Q: What does phonons alone in r2SCAN, at 300 K give for the titanium vanadium carbide TiVC₂ (R3̄m, #166)?
A: The electron mean free path λ at room temperature (r2SCAN, with any SOC correction) is 4.1 nm and the phonon-limited electrical resistivity at room temperature (r2SCAN, including any spin-orbit correction) is 27.63 μΩ·cm.

Task: estimate the r2SCAN result for the chromium tin selenide Cr₄SnSe₈ (F4̄3m, #216) (remark: the magnetic order is undecided).
Answer: maximum atomic magnetic moment μ_max 2.92 μ_B, saturation magnetisation μ_0M_s 0.46 T, magnitude of the spin polarisation of the Fermi-level density of states 81 % and lowest energy among non-FM spin configurations, referenced to FM 3 meV per magnetic atom

Task: estimate the r2SCAN result for the (110) facet of Nb-W compound Nb₃W (Fm3̄m, #225).
Answer: electron work function 4.6 eV

Q: What does r2SCAN give for NiSc7Br12 (R-3)?
A: The Λ at κ_cum/κL = 0.5 (r2SCAN phonon BTE, 300 K) is 24.4 nm and the proportion of heat-carrying phonon scattering due to four-phonon interactions in an r2SCAN BTE calculation at room temperature is 6.5 %.

Task: estimate the DD-r2SCANH with spin-orbit coupling result for LaYO₄ (Cm, #8).
Answer: minimum direct energy gap less the fundamental gap with the dielectric-dependent hybrid DD-r²SCANH 0.04 eV

Task: estimate the r2SCAN+U result for the titanium vanadium oxide TiV₃O₉ (Cc, #9) (remark: the magnetic order is undecided).
Answer: maximum atomic magnetic moment μ_max 0.57 μ_B, saturation magnetisation μ_0M_s 0.06 T and lowest energy among non-FM spin configurations, referenced to FM 1 meV per magnetic atom

Task: estimate the r2SCAN, for the best-conducting or the mean polarisation result for the terbium sulfide TbS (Pm3̄m, #221) (remark: above a zero of ε1 at 1.91 eV that is too damped to count).
Answer: lowest plasmon energy (best-conducting or mean polarization) 18.08 eV

Task: estimate the r2SCAN+U result for Ni34Ti3O40 (I4/mmm).
Answer: modulus of rigidity 97 GPa and E-modulus 249 GPa

Q: What does PBEsol give for anti-rutile Ti₂N?
A: The line resistivity at 8 nm linewidth and 300 K (square cross-section) is 17.9 μΩ·cm.

Q: What does r2SCAN+rVV10 give for the (103) surface of α-MoSi2 (I4/mmm)?
A: The specific surface energy is 2.7 J/m^2.

Q: What does the Boltzmann equation for a metal (r2SCAN, scaled by Ziman's formula, with PBEsol's spin-orbit correction) give for HfTa2C3 (Immm)?
A: The Ziman resistivity ρe-ph at T = 77 K (r²SCAN plus SOC correction, if any) is 2.71 μΩ·cm.

Q: What does r2SCAN give for the zinc beryllium sulfide Zn₃BeS₄ (I4̄2m, #121) (temperature: 300)?
A: The r2SCAN Boltzmann-transport lattice thermal conductivity κl along the best-conducting direction at room temperature is 19.68 W m-1 K-1, the mean κ_lat at room temperature with no phonon–isotope scattering (r2SCAN phonon BTE) is 20.09 W m-1 K-1, the proportion of heat-carrying phonon scattering due to four-phonon interactions in an r2SCAN BTE calculation at room temperature is 9.4 %, the Λ at κ_cum/κL = 0.5 (r2SCAN phonon BTE, 300 K) is 249.6 nm, the r2SCAN phonon thermal conductivity in the a direction at room temperature from Boltzmann transport theory is 18.49 W m-1 K-1 and the κph(300 K) parallel to b from the Peierls–Boltzmann equation at the r²SCAN level is 18.49 W m-1 K-1.

Q: What does r2SCAN give for the (111) TiZn₂ON₂ surface (Cmc2₁, #36)?
A: The specific surface energy is 1.5 J/m^2.

Task: estimate the r2SCAN result for the (100) half-Heusler PtYSb surface.
Answer: electron work function 3.8 eV

Task: estimate the HSE06 result for CeSiBO₅ (P3₁, #144) (remark: the magnetic order is undecided).
Answer: maximum atomic magnetic moment μ_max 0.95 μ_B and saturation magnetisation μ_0M_s 0.13 T

Q: What does Boltzmann equation in r2SCAN give for GaZnAsS (R3m, #160) (temperature: 300)?
A: The average lattice thermal conductivity at room temperature (r2SCAN) is 19.97 W m-1 K-1, the lattice thermal conductivity along the least conductive direction at room temperature (BTE, r2SCAN) is 19.87 W m-1 K-1, the ratio of largest to smallest principal lattice thermal conductivity at room temperature from the phonon Boltzmann equation at the r²SCAN level is 1.01, the ⟨Γ/ω⟩ (phonon BTE, r2SCAN, 300 K) is 1.42 % and the proportion of κL due to wave-like phonon tunnelling at room temperature (Boltzmann equation, r2SCAN) is 0.53 %.